Calculated properties

| crystal | space group | theory | remark | result |
|---|---|---|---|---|
| Hg2SnGeAs2P2 | C2 | LDA | - | V/N 24.3 A^3/atom |
| MnCoZn4 | #123 | HSE06 | doubtful | E_form -0.02 eV per atom |